Simulation summary

KLaZrTiO6 [I-4] by AM05 (remark: doubtful: the cell and its end members may not have kept one structure) → energy relative to the composition-weighted average of KLaZr2O6 and KLaTi2O6 in their I-42m forms 11.56 meV atom⁻¹